Simulation summary

Crystal & Space group & Functional & Result \\
\hline
tetragonal CaPtSi$_3$ & #107 & DFT-r2SCAN & mean Bader charge (Ca) 1.42 e; mean Bader charge (Pt) -2.11 e; mean Bader charge (Si) 0.23 e \\
cubic Tl$_3$Co(NO$_2$)$_6$ & #202 & r²SCAN+U & mean Bader charge (Tl) 0.89 e; mean Bader charge (Co) 1.23 e; mean Bader charge (N) 0.48 e; mean Bader charge (O) -0.56 e \\
CaNi4P3 & P4/mmm & DFT-r2SCAN & mean Bader charge (Ca) 1.36 e; mean Bader charge (Ni) 0.12 e; mean Bader charge (P) -0.61 e \\
tetragonal Y$_2$MgPd$_5$Zn$_2$ & #127 & DFT-r2SCAN & mean Bader charge (Y) 1.75 e; mean Bader charge (Mg) 1.56 e; mean Bader charge (Pd) -1.03 e; mean Bader charge (Zn) 0.05 e \\
orthorhombic CsK$_2$BO$_3$ & #59 & DFT-r2SCAN & mean Bader charge (Cs) 0.83 e; mean Bader charge (K) 0.82 e; mean Bader charge (B) 2.37 e; mean Bader charge (O) -1.62 e \\
orthorhombic TiRuSn & #62 & DFT-r2SCAN & mean Bader charge (Ti) 1.22 e; mean Bader charge (Ru) -1.18 e; mean Bader charge (Sn) -0.04 e \\
orthorhombic YRhH$_3$ & #63 & DFT-r2SCAN & mean Bader charge (Y) 1.92 e; mean Bader charge (Rh) -0.60 e; mean Bader charge (H) -0.44 e \\
tetragonal Ca$_2$GaAl & #123 & DFT-r2SCAN & mean Bader charge (Ca) 1.29 e; mean Bader charge (Ga) -1.34 e; mean Bader charge (Al) -1.23 e \\
orthorhombic Mg$_5$RhAu$_6$ & #71 & DFT-r2SCAN & mean Bader charge (Mg) 1.63 e; mean Bader charge (Rh) -0.32 e; mean Bader charge (Au) -1.30 e \\
monoclinic Y$_5$ZrAs$_6$ & #12 & DFT-r2SCAN & mean Bader charge (Y) 1.80 e; mean Bader charge (Zr) 1.82 e; mean Bader charge (As) -1.80 e \\
Ag5AuF8 & I-4 & DFT-r2SCAN & mean Bader charge (Ag) 0.79 e; mean Bader charge (Au) 1.45 e; mean Bader charge (F) -0.67 e \\
orthorhombic Ba$_2$GaAl$_3$ & #25 & DFT-r2SCAN & mean Bader charge (Ba) 1.22 e; mean Bader charge (Ga) -1.70 e; mean Bader charge (Al) -0.25 e \\
monoclinic Nd$_2$Ta$_2$O$_7$Cl$_2$ & #12 & DFT-r2SCAN & mean Bader charge (Nd) 2.23 e; mean Bader charge (Ta) 3.03 e; mean Bader charge (O) -1.29 e; mean Bader charge (Cl) -0.75 e \\
tetragonal Y$_5$Fe$_2$Zn & #140 & DFT-r2SCAN & mean Bader charge (Y) 1.25 e; mean Bader charge (Fe) -1.94 e; mean Bader charge (Zn) -2.36 e \\
tetragonal Cs$_3$CoCl$_5$ & #140 & r²SCAN+U+rVV10 & mean Bader charge (Cs) 0.87 e; mean Bader charge (Co) 1.20 e; mean Bader charge (Cl) -0.76 e \\
tetragonal Ba$_2$CaPd$_4$In$_3$ & #115 & DFT-r2SCAN & mean Bader charge (Ba) 1.26 e; mean Bader charge (Ca) 1.31 e; mean Bader charge (Pd) -1.02 e; mean Bader charge (In) 0.09 e \\
hexagonal Hf$_2$Ti$_3$Ir & #194 & DFT-r2SCAN & mean Bader charge (Hf) 0.72 e; mean Bader charge (Ti) 0.47 e; mean Bader charge (Ir) -2.84 e \\
monoclinic Ca$_6$Mg$_3$In & #11 & DFT-r2SCAN & mean Bader charge (Ca) 1.17 e; mean Bader charge (Mg) -1.50 e; mean Bader charge (In) -2.56 e \\
trigonal MgAg$_7$Al$_4$ & #164 & DFT-r2SCAN & mean Bader charge (Mg) 1.60 e; mean Bader charge (Ag) -0.77 e; mean Bader charge (Al) 0.95 e \\
orthorhombic SbSe & #44 & r²SCAN+rVV10 & mean Bader charge (Sb) 0.63 e; mean Bader charge (Se) -0.63 e \\
La4CoN & C2/m & r²SCAN+rVV10 & mean Bader charge (La) 0.84 e; mean Bader charge (Co) -1.58 e; mean Bader charge (N) -1.78 e \\
CuAuTe4 & P2/c & r²SCAN+rVV10 & mean Bader charge (Cu) 0.20 e; mean Bader charge (Au) -0.26 e; mean Bader charge (Te) 0.02 e \\
tetragonal CoCrWO$_6$ & #102 & r²SCAN+U & mean Bader charge (Co) 1.62 e; mean Bader charge (Cr) 1.93 e; mean Bader charge (W) 3.23 e; mean Bader charge (O) -1.13 e \\
tetragonal BaAg$_2$Bi$_2$ & #139 & r²SCAN+rVV10 & mean Bader charge (Ba) 1.31 e; mean Bader charge (Ag) -0.19 e; mean Bader charge (Bi) -0.47 e \\
tetragonal Y$_5$CSe$_4$ & #139 & DFT-r2SCAN & mean Bader charge (Y) 1.73 e; mean Bader charge (C) -2.32 e; mean Bader charge (Se) -1.58 e \\
triclinic C$_7$H$_7$N$_3$O$_6$ & #2 & r²SCAN+rVV10 & mean Bader charge (C) 0.79 e; mean Bader charge (H) 0.40 e; mean Bader charge (O) -1.00 e; mean Bader charge (N) -0.78 e \\
orthorhombic Ca$_3$PdSb$_2$ & #62 & r²SCAN+rVV10 & mean Bader charge (Ca) 1.39 e; mean Bader charge (Pd) -1.00 e; mean Bader charge (Sb) -1.58 e \\
hexagonal EuMgZn & #189 & DFT-r2SCAN & mean Bader charge (Eu) 1.07 e; mean Bader charge (Mg) 1.03 e; mean Bader charge (Zn) -2.10 e \\
Pd8InSb2 & C2/m & DFT-r2SCAN & mean Bader charge (Pd) -0.25 e; mean Bader charge (In) 0.79 e; mean Bader charge (Sb) 0.62 e \\
rhombohedral CsBiSeS & #160 & r²SCAN+rVV10 & mean Bader charge (Cs) 0.78 e; mean Bader charge (Bi) 1.28 e; mean Bader charge (Se) -0.97 e; mean Bader charge (S) -1.09 e \\
rhombohedral Ag$_3$Zn$_2$Al$_6$ & #166 & DFT-r2SCAN & mean Bader charge (Ag) -0.70 e; mean Bader charge (Zn) -0.53 e; mean Bader charge (Al) 0.53 e \\
tetragonal CaMg$_4$Au$_2$ & #136 & DFT-r2SCAN & mean Bader charge (Ca) 1.44 e; mean Bader charge (Mg) 1.30 e; mean Bader charge (Au) -3.33 e \\